Calculated properties

C15H15NSe2 (P-1), missing H atom (VH); HSE06; (+1/0) level relative to the valence band maximum 0.51 eV; (+1/0) level's depth below the conduction band minimum 3.29 eV; (0/-1) level relative to the valence band maximum 3.03 eV; (0/-1) level's depth below the conduction band minimum 0.77 eV
BeCdSn2As4 (I-4), O on As's site; r²SCAN+rVV10 with HSE06 band edges; no. of unpaired electrons for defect charge +1 0.00; no. of unpaired electrons for defect charge 0 1; no. of unpaired electrons for defect charge -1 0.00
diamond (carbon), S-vacancy complex (VC–SC); HSE06; binding energy of the complex (Fermi level at the valence band maximum, energy cost of separating the pair) 3.65 eV; binding energy of the complex (Fermi level in the middle of the gap, energy cost of separating the pair) 9.39 eV; binding energy of the complex (Fermi level at the conduction band minimum, energy cost of separating the pair) 9.62 eV; binding energy of the complex (neutral defects, energy cost of separating the pair) 10.91 eV
CaGe2O5 (Pbam), Ge antisite on the Ca site (GeCa); r²SCAN with HSE06 band edges; PL FWHM (300 K, hole capture, initial charge 0) 0.67 eV